## Cd2GeSe4 (I-42m)
HSE06 hybrid DFT results
computed minimum direct band gap: 2.378 eV

## ScSbSe3, ultrathin sheet, isotropic in-plane strain of -0.8%
HSE06 hybrid DFT results
computed minimum direct band gap: 1.903 eV

## cotunnite-type CaH2 (Pnma)
DFT (PBEsol) results
computed minimum direct band gap: 3.556 eV

## gold chloride AuCl3 (P21/c), under biaxial strain of +1% in the (001) plane
r2SCAN+D3(BJ) results
computed minimum direct band gap: 1.506 eV

## Mg2SiO4 (C2/m)
TPSS results
computed minimum direct band gap: 4.360 eV
experimental value: Mg2SiO4 (forsterite, Pnma): optical gap 7.5 eV (single crystal, onset of absorption, possibly excitonic, band gap may be higher, optical transmission)

## Ar (Fm-3m), at 4 GPa
GW (G0W0@HSE06) results
computed minimum direct band gap: 13.79 eV
experimental value: Ar (fcc, Fm-3m) at ambient pressure: band gap 14.2 eV

## Ga4Al3InAs6Sb2 (Cm), +2.4% uniaxial deformation along [100]
HSE06 hybrid DFT results
computed minimum direct band gap: 0.925 eV
directionally averaged hole effective mass (harmonic mean): 0.164 m₀
E_strained − E_unstrained: 5.034 meV/atom
uniaxial tensile stress (negative in compression): 2.555 GPa

## chalcopyrite CdSnP2, under biaxial strain of -1.5% in the (001) plane
HSE06 hybrid DFT results
computed minimum direct band gap: 1.311 eV
E_strained − E_unstrained: 3.433 meV/atom
⟨σ∥⟩ (tension positive): -1.369 GPa
experimental value: unstrained CdSnP2 (chalcopyrite, I-42d): band gap 1.17 eV (direct, lowest interband transition A)

## Tl2MgBr2Cl2 (I4/mmm)
optB88-vdW results
computed minimum direct band gap: 3.529 eV

## SrPbPCl (Pmm2)
HISS results
computed minimum direct band gap: 1.940 eV
median ħω of optical transitions: 4.607 eV

## calcium titanium lead oxide CaTiPb2O6 (P4mm), +1.5% (001) biaxial strain, out-of-plane dimension fixed
r2SCAN meta-GGA results
computed minimum direct band gap: 1.926 eV

## calcium zirconium titanium oxide Ca2ZrTiO6 (P4/mmm)
evGW0@r2SCAN results
computed minimum direct band gap: 4.446 eV